First-principles data

Task: estimate the spin-polarized r²SCAN+rVV10 on geometries relaxed without spin result for a zero-bias junction of FE ZrO2(001) (Pca2_1) with Ti-terminated TiN(111) on both sides (8 cation planes thick, rock-salt TiN strained to fit the film, abrupt single-domain model, polarization counted from cubic fluorite, with 1/2 O added and 1/2 H added for each outermost cation at its top interface, polarized away from the top interface) (remark: the same calculation in HSE06 missed its lab check; a band edge is near the Fermi level in r2SCAN+rVV10, so carriers may spill into the film; electrons in the film probably pin an interface's barrier).
Answer: conduction-band offset from the electrode Fermi level (P away from the interface) 0.81 eV, electron Schottky barrier height with polarization pointing toward the interface 0.22 eV, Schottky barrier for holes ΦBp (P away from the contact) 3.61 eV and hole barrier height for polarization directed toward the interface 4.21 eV